Simulation summary

When Bi incorporated on the Ge sublattice (Bi_Ge) in chalcopyrite CdGeAs₂ (I4̄2d) (sublattice concentration 1/10) is calculated with r²SCAN+SOC (remark: doubtful: it includes the strain energy of another functional's geometry), the substitution energy is 1.40 eV.

We ran MACE-MPA-0 (machine-learned potential) on Cd incorporated on the Li sublattice (Cd_Li) in zinc-blende LiCl (sublattice concentration 1/27) and found that its substitution energy is 2.43 eV.

We ran r2SCAN on Cu incorporated on the Zn sublattice (Cu_Zn) in MgHg₂Zn₂Se₅ (I4̄m2) (sublattice concentration 1/10) and found that its net spin moment of the cell is 0.984 μB and its largest spin moment on one atom is 0.306 μB.

When a neutral Cs vacancy (V_Cs) (site 1 of 2) in Cs₂GeSe₄ (P1̄) (28-atom supercell, referenced to the pure elements) is calculated with PBEsol, the formation energy is 3.56 eV.

When Hg substituting for Al (site 1 of 2) in GaAl3P4 (Pmm2) (1 in 12) is calculated with HSE06 (remark: doubtful: it includes the strain energy of another functional's geometry), the substitution energy is 3.03 eV.

We ran HSE06 on the neutral Mo self-interstitial (Moᵢ) in Zr₄MoIn₃ (P4/mmm) (32-atom host supercell) and found that its density of states within about 0.4 eV of the Fermi level is 0.439 states/eV per atom.

We ran HSE06 on the (11-20) surface of TiTaNb2C3 (R3m) (6.2 Å film) and found that its density of states within about 0.2 eV of the Fermi level is 0.437 states/eV per atom.

We ran HSE06 on the (010) surface of CaCuIn2 (Cmcm) (16.0 Å film) and found that its computed band gap is 0.00 eV.

When a neutral Ge vacancy in Cs2GeSe3 (C2/m) (36-atom cell) is calculated with HSE06, the mean outward shift of the defect site's first shell of neighbours is -0.354 Å and the largest shift of a host atom is 1.863 Å.

When Si substituting for O in Mg2GeO4 (Fd-3m) (1 in 32) is calculated with r²SCAN+rVV10, the substitution energy is 10.42 eV.

When InGe (P4/mmm) is calculated with PBEsol, the volume is 21.6 Å³/atom.

We ran PBEsol on the (100) surface of CaPdBi (Pnma) (7.4 Å film) and found that its work function is 3.92 eV.